DFT results

Q: What does DFT (r2SCAN) give for a Sr-for-C substitution in orthorhombic silicon carbodiimide nitride (Si2CN4) (space group Aea2, no. 41) (remark: this charge state isn't settled)?
A: The distance from the Sr atom to its nearest neighbour, N (charge -2) is 2.19 Å and the displacement of the Sr atom from the lattice site (charge -2) is 1.85 Å.

Task: estimate the DFT (r2SCAN) result for a Sr-for-B substitution in cubic boron nitride (remark: this charge state isn't settled).
Answer: distance from the Sr atom to its nearest neighbour, N (charge +2) 2.01 Å, displacement of the Sr atom from the lattice site (charge +2) 0.07 Å, distance from the Sr atom to its nearest neighbour, N (charge +1) 1.99 Å and displacement of the Sr atom from the lattice site (charge +1) 0.14 Å